Task: estimate the AM05 result for the Hf-Ti-Ga compound HfTi2Ga2 (P4/mbm, tetragonal).
Answer: density of states within about 0.4 eV of the Fermi level 0.991 states/eV per atom

Q: What does r2SCAN meta-GGA give for a neutral Mg vacancy in MgPd2Zn (P4/mmm) (32-atom cell)?
A: The density of states within about 0.4 eV of the Fermi level is 0.249 states/eV per atom.

Q: What does HISS give for zirconium replacing barium (Zr_Ba) in Ba-Mg-Ag compound Ba2Mg3Ag (R-3m, rhombohedral) (1-in-8 replacement)?
A: The density of states within about 0.4 eV of the Fermi level is 0.706 states/eV per atom.

Task: estimate the DFT (PBEsol) result for the neutral oxygen interstitial (O_i) in Rh-Pt compound Rh3Pt (I4/mmm, tetragonal) (32-site supercell).
Answer: density of states within about 0.4 eV of the Fermi level 1.400 states/eV per atom

Task: estimate the SCAN+rVV10 result for W3ReSSe7 (P1, triclinic) (remark: doubtful: the cell's symmetry or starting geometry may have kept it from a lower structure).
Answer: density of states within about 0.4 eV of the Fermi level 0.198 states/eV per atom

Q: What does r2SCAN-L give for Ba2Al4Si3Ge (C222)?
A: The density of states within about 0.4 eV of the Fermi level is 0.322 states/eV per atom.

Q: What does TM give for L12 NbRh3?
A: The density of states within about 0.4 eV of the Fermi level is 0.607 states/eV per atom.

Task: estimate the DFT (PBEsol) result for sodium silver lead chloride (Na2AgPbCl6) (R3, rhombohedral).
Answer: density of states within about 0.4 eV of the Fermi level 0.268 states/eV per atom